Calculated properties

Calculations on Er5Si3 (P63/mcm) with r2SCAN yield an interband imaginary permittivity ε″ at 3 eV of 12 and an interband imaginary permittivity ε″ at 5 eV of 9.0. With r2SCAN, we obtain for AuZn6Ga2 (Immm) an interband imaginary permittivity ε″ at 3 eV of 13 and an interband imaginary permittivity ε″ at 5 eV of 3.7. With r2SCAN, we obtain for BiAu₂P₂ (Cmcm, #63) an interband imaginary permittivity ε″ at 0.5 eV of 45, an interband imaginary permittivity ε″ at 0.75 eV of 50, an interband imaginary permittivity ε″ at 1 eV of 27, an interband imaginary permittivity ε″ at 1.25 eV of 21, an interband imaginary permittivity ε″ at 1.5 eV of 20 and an interband imaginary permittivity ε″ at 2 eV of 16. With r2SCAN, we obtain for YRhGe3 (I4mm) an interband imaginary permittivity ε″ at 3 eV of 19 and an interband imaginary permittivity ε″ at 5 eV of 9.6.